First-principles data

compound	symmetry	system	functional	calculated energy gap [eV]	experiment
Ba$_2$AuAgAs$_2$	Amm2	-	HSEsol	0.00	-
wurtzite InSb	-	+1.5% [0001] uniaxial strain, lateral dimensions fixed	hybrid DFT (HSE06)	0.22	unstrained InSb (ZnS type, F-43m): band gap 0.17 eV (298 K)
Sc$_2$GaP	Cmcm	+1% biaxial (001) strain at constant perpendicular cell length	DFT (r2SCAN)	0.00	-
In$_2$Al$_5$P$_3$As$_4$	R3m	-	hybrid DFT (HSE06)	1.99	-